Calculated properties

amorphous Si₃N₄ with 4.3 NH₂ and 4.3 NH per 100 Å² of surface, reaction Mo(CO)6 → Mo(CO)5* + CO at a full inhibitor layer of trichloro(propyl)silane (bound by Si(nPr)Cl3 + H* → SiC3H7Cl2* + HCl; 2.6 per nm²), A = 1.16 nm² per cell | ωB97M-V//r²SCAN+rVV10 (remark: not checked against measurements; its edge-sharing tetrahedra may be unusually reactive; one patch of a glass that a learned potential made; the slab has a lower form) | ΔE‡ relative to the separated reactants: 1.67 eV | energy barrier with respect to the adsorbed state: 2.35 eV | transition-state destabilization by the inhibitor (positive if raised), inhibited minus uninhibited surface at their respective best sites: 1.11 eV | reaction energy to the adsorbed products, relative to the separated reactants: 0.84 eV | E(separated products) − E(separated reactants): 0.86 eV
single W adatom on the Ta_0.75Al_0.25 top layer of Ta(110) | DFT (PBEsol) (remark: the same calculation in r2SCAN+rVV10 missed its lab check on metal adatoms; the added element's arrangement is assumed) | adsorption energy referenced to the isolated gas-phase atom (negative if bound): -7.185 eV